DFT results

Formula	Space group	Method	Result
Nb5Se4 (310)	I4/m	DFT (r2SCAN)	workfunction 3.89 eV
ZrTe7S8O32	P1	hybrid DFT (HSE06)	magnetic moment 0.00 μ_B/atom
Hf2V3Co	P63/mmc	DFT (r2SCAN)	bulk elastic modulus 167 GPa
Rh2PtSn4	C2/m	DFT (r2SCAN)	magnetic moment 0.00 μ_B/atom